First-principles data

According to HLE16, a (010) slab of potassium beryllium oxide (K₂BeO₂) (P2₁/c) (11.5 Å thick) has a valence band maximum below the vacuum level of 4.13 eV. At the HSE06 hybrid DFT level, the (11-20) surface of KTlI2 (R-3m) (4.9 Å film) shows a valence band maximum below the vacuum level of 6.03 eV. At the r2SCAN meta-GGA level, the (110) surface of SnPtO4 (I41md) (4.6 Å film) shows a valence band maximum below the vacuum level of 6.93 eV. According to DFT-LDA, a sheet of indium gallium selenide (InGaSe₃) (P2₁/m) (1 layer thick) (remark: doubtful) has a valence band maximum below the vacuum level of 5.98 eV. At the DFT-LDA level, a (100) film of sodium thallium bromide (Na₂Tl₃Br₅) (roughly 13 angstroms thick, using the ordered phase's crystallographic axes) shows a valence band maximum below the vacuum level of 5.84 eV. According to HISS+SOC, the (001) surface of Sr2Pb (Pnma) (5.0 Å film) (remark: doubtful: the k-points may have missed a band edge, or a crossing of bands) has a valence band maximum below the vacuum level of 2.48 eV. At the vdW-DF-cx level, a (010) slab of laurionite-type BaHOCl (9.5 Å thick) shows a valence band maximum below the vacuum level of 5.58 eV. According to r2SCAN meta-GGA, a (110) slab of CsLiSeO₄ (F4̄3m) (14.4 Å thick) has a valence band maximum below the vacuum level of 6.87 eV. At the MVS level, a (101̄1) slab of calcium lead bromide (Ca₂PbBr₆) (P3̄1m) (9.0 Å thick) shows a valence band maximum below the vacuum level of 7.34 eV. According to r2SCAN meta-GGA, a (101) slab of barium beryllium nitride (BaBe₂N₂) (I4/mcm) (9.3 Å thick) has a valence band maximum below the vacuum level of 3.18 eV. At the HSE06 hybrid DFT level, a (110) slab of MgSnN₂ (magnesium tin nitride) (I4̄2d) (8.5 Å thick) shows a valence band maximum below the vacuum level of 5.81 eV. According to r²SCAN+D3(BJ), a (110) slab of Sr₂Nb₂O₇ (strontium pyroniobate) (C2/m) (16.9 Å thick) has a valence band maximum below the vacuum level of 6.46 eV. According to r2SCAN meta-GGA, the (11-20) surface of SrSnTeO6 (P312) (5.3 Å film) has a valence band maximum below the vacuum level of 6.43 eV. According to mTASK, a sheet of SbSeCl (C2/m) (4 layers) has a valence band maximum below the vacuum level of 6.04 eV. According to mTASK, the (11-20) surface of NaBeP (P-6m2) (14.6 Å film) has a valence band maximum below the vacuum level of 4.06 eV. According to MVS, the (100) surface of stishovite (SiO2) (P42/mnm) (8.4 Å film) has a valence band maximum below the vacuum level of 9.26 eV. When SiO2 (amorphous) is measured, the ionisation energy is 9.4 eV. At the HSE12 level, a (001) film of InI2 (about 11 Å thick) shows a valence band maximum below the vacuum level of 6.48 eV. According to TASK, a (110) slab of half-Heusler ThRhSb (7.0 Å thick) has a valence band maximum below the vacuum level of 2.90 eV. At the HSE06 hybrid DFT level, a sheet of Bi₂Sb₂Ga₂Te₉ shows a valence band maximum below the vacuum level of 5.36 eV. At the HSE06 hybrid DFT level, a (112̄0) slab of In₅N₃As₂ (R3̄m) (3.5 Å thick) (remark: doubtful: this k-mesh is coarse for a metal) shows a valence band maximum below the vacuum level of 5.39 eV. At the HSE06 hybrid DFT level, a (001) slab of LaRuSn intermetallic (C2/m) (5.0 Å thick) shows a valence band maximum below the vacuum level of 2.83 eV. According to optB86b-vdW, a (112̄0) slab of ordered CaCuP₀.₅As₀.₅ (P6̄m2) (8.1 Å thick) has a valence band maximum below the vacuum level of 3.89 eV. According to HSE12s, a (100) slab of ordered Mg₀.₄Cd₀.₆S (I4̄m2) (4.1 Å thick) has a valence band maximum below the vacuum level of 6.85 eV. According to HSE06+D3, a sheet of NbS₂Br₂ (C2/m) (1 layer thick) has a valence band maximum below the vacuum level of 6.30 eV. According to DFT (PBEsol), a (010) slab of rubidium lutetium fluoride (Rb₃LuF₆) (C2/m) (9.9 Å thick) has a valence band maximum below the vacuum level of 6.63 eV. According to HSE06 hybrid DFT, a (001) slab of barium silver indium phosphide (BaAgInP₂) (C2/m) (9.1 Å thick) has a valence band maximum below the vacuum level of 3.25 eV. At the HISS level, a (110) slab of cesium potassium iridium fluoride (Cs₂KIrF₆) (Fm3̄m) (6.4 Å thick) shows a valence band maximum below the vacuum level of 5.63 eV. At the HSE06 hybrid DFT level, a (010) slab of Nb₃AsP₂ (Fdd2) (14.3 Å thick) shows a valence band maximum below the vacuum level of 3.93 eV. At the WC level, a sheet of As2O3 shows a valence band maximum below the vacuum level of 5.93 eV. At the r2SCAN meta-GGA level, a (101̄0) slab of rubidium thallium iodide (RbTlI₂) (R3̄m) (4.3 Å thick) shows a valence band maximum below the vacuum level of 5.56 eV. At the r²SCAN+D3(BJ) level, a (112̄0) slab of francium yttrium oxide (FrYO₂) (P6₃/mmc) (7.1 Å thick) shows a valence band maximum below the vacuum level of 3.12 eV. According to DFT (PBEsol), a (010) slab of ordered Mg₀.₅Cd₀.₅S₀.₅Se₀.₅ (Pmc2₁) (21.5 Å thick) has a valence band maximum below the vacuum level of 6.13 eV.